With r2SCAN+rVV10, we obtain for one triplet O2 molecule in amorphous-phase La2Si2O7 (at one cell's bottleneck, in a ring of 3 La, 2 Si and 5 O atoms, centred 1.63 Å from the nearest atom of the undisturbed glass, closest contact O to O 2.34 Å, at the transition state) (remark: a learned potential made the glass; bonds of the glass change; the search can miss sites where the gas takes an electron or reacts; one of the path's saddles is unconfirmed, so the barrier may be too low; a lower path may be missing) a Bader charge of the molecule of -0.23 e, a share of the free molecule's spin that stays on it of 0.89, a bond length in the molecule of 1.246 Å, a largest displacement of an atom of the glass of 1.40 Å and a strain energy of the glass of 1.50 eV.